crystal; case; method; remark; calculated centroid of the P s-derived gap state above the VBM [eV]; calculated P s gap-state band bottom, measured from the valence-band maximum [eV]; calculated maximum energy of the P s-like band in the gap above the valence band edge [eV]; occupancy of the P s gap level [%]; P site projection of the P s impurity level in the gap [%]
β-Ga2O3:P (C2/m) with [P] = 1.6×10²¹ cm⁻³ (4.17% of the Ga sites); uncharged dopants in a regular array, each next to 4 oxygen atoms, r2SCAN lattice as before doping, mirror-only site symmetry, SOC ignored; LAK on r2SCAN geometries; "not checked against measurements; another form is close in energy, and other methods may prefer it"; 2.50; 2.29; 2.56; 100; 33